When BaNi2Cd (space group R-3m) is calculated with DFT-r2SCAN, the calculated density is 6.661 g/cm3, the average distance from each atom to its closest neighbor is 2.652 angstrom, the length of lattice vector a is 4.435 angstrom, the cell length c is 16.12 angstrom and the average of the 7 shortest interatomic distances from the Ni site is 2.628 angstrom.